First-principles data

PbBiHfO₄Cl (space group No. 14) was studied in r2SCAN+rVV10, where its shear modulus μ equals 36 GPa and its Young's modulus of elasticity equals 90 GPa. Within r2SCAN+rVV10, Ge7P16Se7 (space group Pm) is found to have a shear modulus μ of 14 GPa and a Young's modulus of elasticity of 37 GPa.